At the TASK level, an O vacancy near the interface of monoclinic HfO2(001) on amorphous SiO2 (0.7 Å into the monoclinic HfO2 from interface 1, at a site bonded to 2 Hf) (remark: one site in one model; shallow levels aren't counted) shows a thermodynamically stable charge state at EF = E_VBM of monoclinic HfO2 of 2 e and a charge state of lowest formation energy, Fermi level at the CBM of monoclinic HfO2 of 0.00 e.